## AgTaO3 [P4/mbm], (100) surface, 5.5 Å film
GGA-PBEsol results
IP: 6.08 eV

## (11-20) Sr2CN2F2 surface [P-3m1, trigonal], 8.0 Å thick film
r2SCAN+D4 results
IP: 4.19 eV

## Mg2SeI2 [P-3m1, trigonal], 2D slab, 2-layer slab
SCAN+rVV10 results
IP: 6.43 eV

## Mo2SSe2Te, sheet
HSE results
remark: doubtful
IP: 5.38 eV

## LiMgN [F-43m], (110) surface, 5.3 Å film
DFT-LDA results
IP: 4.22 eV

## HgGeS, (11-20)-oriented film, slab thickness of about 9 Å
r²SCAN results
IP: 5.02 eV

## (11-20) SnLiRbF6 surface [P312, trigonal], 8.1 Å thick film
r²SCAN results
IP: 7.10 eV

## Ac4CoCl5 [Immm], (100) surface, 8.0 Å film
r²SCAN results
IP: 2.65 eV

## (100) GaIn4As5 surface [I-4, tetragonal], 9.5 Å thick film
HSEsol results
IP: 4.97 eV

## (10-11) SrO surface [P63/mmc, hexagonal], 11.9 Å thick film
r2SCAN+SOC results
IP: 4.58 eV

## (110) Ge3Si surface [I-42d, tetragonal], 15.9-Å-thick slab passivated with hydrogen
HSE results
IP: 4.65 eV

## Bi2Sb3GaTe9 [Cm, monoclinic], 2D slab, 2-layer slab
N12 results
remark: doubtful
IP: 4.68 eV

## (10-11) BiCaBaBr surface [R-3m, rhombohedral], 13.5 Å thick film
r²SCAN results
IP: 3.72 eV

## (010) Al2GaPSb2 surface [Cm, monoclinic], 8.4 Å thick film
HSEsol results
IP: 5.47 eV

## (11-20) Al5PAsSb3 surface [R3m, rhombohedral], 8.4 Å thick film
DFT-LDA results
IP: 5.12 eV

## AlAsSiS [P3m1, trigonal], 2D slab, 3-layer slab
MS-PBEl results
remark: doubtful
IP: 5.87 eV